beta-Ga2O3 in C2/m, interstitial N, charge -1, on the O site with 3 Ga at 1.84 to 1.94 Å, atom: O with 1 N at 1.44 Å and 2 Ga at 1.98 Å, part of the defect by PBEsol ΔSCF on r2SCAN geometries (remark: such values missed their lab check) -> O 1s core-level shift with respect to the site-averaged pristine bulk value -0.23 eV
NH2/NH-terminated amorphous Si3N4 (4.3 NH2/nm², 4.3 NH/nm²), (cyclopentadienyl)tris(dimethylamido)hafnium adsorbed on a full inhibitor layer of butylamine (bound by BuNH2 → C4H11N*; 1.7 per nm²), 1.16 nm² cell, gas at 10 Pa by transition-state theory on optB88-vdW//r2SCAN+rVV10 (remark: not checked against measurements; one patch of a glass that a learned potential made; the slab has a lower form; with estimated vibrations) -> base-10 logarithm of the equilibrium fractional coverage of the intact adsorbate at 250 °C, without reactions -3.2
TiSi (titanium monosilicide) in Pnma, vacancies created by randomly removing Ti atoms, 6.2 per 100 lattice sites, or 12% of the Ti sites by PBEsol -> N(EF) 0.54 states/(eV atom)
PdIn in Pm-3m by r2SCAN + Boltzmann transport (remark: this method missed its lab check) -> electron-phonon resistivity ρe-ph at T = 295 K 10.2 uOhm cm, electron-phonon resistivity ρe-ph at T = 373 K 13.0 uOhm cm, electron-phonon resistivity ρe-ph at T = 673 K 23.5 uOhm cm
non-crystalline Al2O3 with 7.2 F atoms per square nanometre, reaction Al* + 3 F* + SiCl4(g) → Al vacancy + AlF2Cl(g) + SiFCl3(g) at a top Al atom (originally bonded to 2 O and 2 F), 1.11 nm² cell by RPBE//r2SCAN+rVV10 (remark: r2SCAN+rVV10 missed its lab check on which materials etch; one patch of a glass that a learned potential made; the surface is metastable, as it has a lower form) -> overall ΔE per removed atom 1.49 eV
amorphous ternary oxide containing gallium and zinc in a mole ratio of 1 to 1, O atom (bonded to 1 Ga and 3 Zn; to 4 Zn without the defect; 2.68 Å from the defect) at an O vacancy holding one H (charge -1; as H on metal; the missing O was bonded to 1 Ga and 3 Zn; nearest metals Ga at 1.5 Å, Zn at 1.7 Å, Zn at 1.8 Å, Zn at 2.0 Å and Ga at 3.3 Å) by r2SCAN (remark: not checked against measurements; a learned potential made the glass; metals trap two of the electrons, and in HSE06 such forms are almost never as stable as charge +1; without the cell's charged background, about 0.2 eV higher per unit of positive charge; with the core hole its sign may differ) -> initial-state O 1s core-level shift (CLS) from the mean O binding energy in the defect-free film -0.28 eV, O 1s BE shift (initial state only, same atom, defective minus pristine) -0.07 eV
N2H4 adsorbed on Ru(0001) precovered with 0.6 cymene per nm², 1.59 nm² cell, cymene: p-cymene by RPBE//rev-vdW-DF2 (remark: the same calculation in rev-vdW-DF2 missed its lab check on clean surfaces) -> chemisorption or physisorption energy (negative if bound) -0.51 eV
otherwise hydrogen-terminated Ge(110) surface, band of the bend of GeH bonded to three Ge (2 modes per cell) at the reacting site before the step SiH3CH3(g) → SiH2CH3* + H* (at two bonded surface atoms (bare Ge and bare Ge)), 1.4 nm² cell by rev-vdW-DF2 (remark: not checked against measurements) -> per-cell infrared absorption intensity for light polarized normal to the surface 1.7 km/mol
the gas-phase ion-pair formation e⁻ + AlH(tBu) → Al(tBu)⁺ + H⁻ + e⁻ by ωB97M-V//ωB97X-D3(BJ) (remark: not checked against measurements) -> minimum energy thermochemically required for the reaction at 0 K 8.02 eV
bare InN(10-10), reaction Be (adatom) + In (top layer) → Be (top layer) + In (adatom) (an adatom's exchange into the top layer), 1.61 nm² cell by HSE06-D3(BJ)//r2SCAN+rVV10 (remark: not checked against measurements; a carrier lies partly on the slab's underside; its electronic state is in doubt) -> barrier height 0.64 eV
gaseous SiMe(OH), name: hydroxo(methyl)silicon by binary-encounter-Bethe (BEB) theory on Hartree-Fock orbitals with an ωB97M-V threshold (remark: not checked against measurements) -> Maxwellian electron-impact ionization rate coefficient at Te = 2 eV 4.2e-16 m³/s, Maxwellian electron-impact ionization rate coefficient at Te = 3 eV 2.5e-15 m³/s, Maxwellian electron-impact ionization rate coefficient at Te = 5 eV 1.3e-14 m³/s, Maxwellian electron-impact ionization rate coefficient at Te = 10 eV 6.1e-14 m³/s
the gas-phase reaction Ti(OMe)4 → TiH(OMe)3 + HCHO by ωB97M(2)//PBE0-D3(BJ) (remark: not checked against measurements; the saddle lies below the separated products) -> ΔH‡_298K for a single step 226.2 kJ mol⁻¹
gas-phase reaction PH2(NiPr2) → PH + HNiPr2 by CCSD(T)//PBE0-D3(BJ) (remark: not checked against measurements; the products need a change of spin) -> ΔH‡_298K for a single step 210.3 kJ mol⁻¹
Pb (metallic lead) in Fm-3m by HSE06 (remark: not checked against measurements; the lattice has imaginary phonons at 295 K in one or more functionals) -> areal ballistic conductance for transport normal to the (001) plane 0.966 ×10¹⁵ S/m², areal ballistic conductance for transport normal to the (110) plane 0.874 ×10¹⁵ S/m², areal ballistic conductance for transport normal to the (111) plane 0.923 ×10¹⁵ S/m², average Sharvin conductance per unit area over all plane orientations 0.921 ×10¹⁵ S/m²
monoclinic zirconium oxide, rhenium substitutional on zirconium (Re_Zr), net spin 1 μB at charge -4 and 0 μB at charge -5 by HSE06 (remark: one charge is never the lowest (negative U)) -> transition level (5-/4-) above Ev 4.82 eV, transition level (5-/4-) below Ec 0.47 eV
Σ73 (1 1 12)[1-10] symmetric tilt grain boundary in bcc Ta by RPBE (remark: not checked against measurements) -> separation work 3.98 J/m^2
(101) face of alpha-cristobalite SiO2 carrying 4.9 hydroxyls per square nanometre as single silanols, C atom (in C4H12NSi; bonded to 3 H and C; one of 2 alike) of the adsorbed product of the step O-H* + SiH2(NEt2)2 → O-SiH2(NEt2)* + HNEt2, coverage 0.61 per nm² by r2SCAN ΔSCF on r2SCAN+rVV10 geometries (remark: not checked against measurements; the product may have lower forms) -> core-level C 1s binding-energy shift (relative to C bonded to 3 H and C in gaseous SiH2(NEt2)2) 0.18 eV, initial-state part of the C 1s shift (relative to C bonded to 3 H and C in gaseous SiH2(NEt2)2) 0.71 eV, final-state (screening) part of the C 1s shift (relative to C bonded to 3 H and C in gaseous SiH2(NEt2)2) -0.53 eV
amorphous ternary oxide containing gallium and zinc in a mole ratio of 1 to 5, Zn atom (neighbours O at 1.93, 2.01, 2.14 and 2.18 Å; nearest metal Zn at 2.96 Å; 2.03 Å from the defect) at an O vacancy (charge +1; the missing O was bonded to 4 Zn; nearest metals Zn at 2.0 Å, Zn at 2.0 Å, Zn at 2.1 Å, Zn at 2.2 Å and Zn at 2.8 Å) by HSE06 on r2SCAN geometries (remark: not checked against measurements; a learned potential made the glass; it may ionize in a larger cell; the isotropic part lacks core polarization; this form is never the stable one in HSE06) -> ⁶⁷Zn isotropic hf coupling 21.6 MHz, smallest-magnitude ⁶⁷Zn A-tensor principal component 19.1 MHz, principal ⁶⁷Zn HFCC (middle in magnitude) 20.6 MHz, largest-magnitude principal value of the ⁶⁷Zn hyperfine tensor 25.1 MHz
surface dissociation step NHNH* + * → NHN* + H* on Hf/N-terminated HfN(100) by optB88-vdW//rev-vdW-DF2 (remark: not checked against measurements; the program warned about an electronic state) -> reaction energy relative to isolated adsorbed species, without coadsorbate interactions 0.23 eV
Ti2SnC MAX phase in P63/mmc, (10-11) top surface, current along [-12-10], single crystal with fully diffuse surfaces by r2SCAN + a Boltzmann size-effect model (remark: not checked against measurements; its bulk resistivity comes from a calculation that missed its lab check) -> film resistivity ρ at t = 5 nm, T = 295 K 20.8 uOhm cm, film resistivity ρ at t = 10 nm, T = 295 K 16.1 uOhm cm, film resistivity ρ at t = 20 nm, T = 295 K 13.5 uOhm cm
m-hafnium dioxide, rhenium substitutional on hafnium (Re_Hf) by r2SCAN with HSE06 band edges -> 0–0 transition energy for hole capture starting from charge state 0 2.93 eV, relaxation energy for hole capture in charge state 0 1.30 eV, average vibrational quantum for hole capture by a center of charge 0 50 meV, lower bound on the electron–phonon coupling strength (Huang–Rhys S) for hole capture at defect charge 0 25.8, classical energy barrier for hole capture by multiphonon emission at charge 0 0.51 eV, luminescence band width at room temperature for capture of a hole by the defect with charge 0 0.70 eV
one Mg atom on free-standing monolayer 1T-HfSe2 with one Se vacancy in the upper face by HSE06+rVV10 on r2SCAN+rVV10 geometries (remark: the same calculation in r2SCAN+rVV10 missed its lab check) -> −ΔE_ads at the most stable site, relative to the free atom 1.70 eV, ΔE_min (ref. adatom on pristine sheet) -0.62 eV
elementary step RhF5* + * → RhF4* + F* on Rh(111) by harmonic transition-state theory on rev-vdW-DF2 (remark: this method missed its lab check on barriers) -> decadic logarithm of the forward rate coefficient in s⁻¹ at 200 °C 9.1, decadic logarithm of the forward rate coefficient in s⁻¹ at 300 °C 9.9, decadic logarithm of the forward rate coefficient in s⁻¹ at 400 °C 10.4, log10 of the reverse rate constant in s⁻¹ at 300 °C, per site at unit coverages 3.1
the gas-phase reaction Ru(EtCp)(dmpd) + Si(OH)(NH2)3 → Ru(OSi(NH2)3)(EtCp) + Hdmpd, second reactant: a molecular model of a silanol on nitride; surface modeled: silicon nitride; Hdmpd: 2,4-dimethyl-1,3-pentadiene, dmpd: 2,4-dimethylpentadienyl by ωB97X-D3(BJ) -> first reactant's reacting Ru–C bond length 2.13 angstrom, MBO(Ru–C) for the reacting bond in the first reactant 2.96, atomic charge of Ru in the first reactant from Hirshfeld population analysis 0.34 e, length of the reacting H–O bond in the second reactant 0.96 angstrom, BO_Mayer(H–O) of the reacting bond in reactant 2 0.94